First-principles data

surface reaction MoN(CO)2_ads → MoN(CO)_ads + CO_ads over Mo(110); RPBE//rev-vdW-DF2; activation energy from the adsorbed reactant 0.30 eV
surface reaction RuH(PF2)(PF3)_ads → RuH(PF2)_ads + PF3_ads over Ru(0001); RPBE//rev-vdW-DF2 (remark: an earlier saddle may be higher); activation energy from the adsorbed reactant 0.72 eV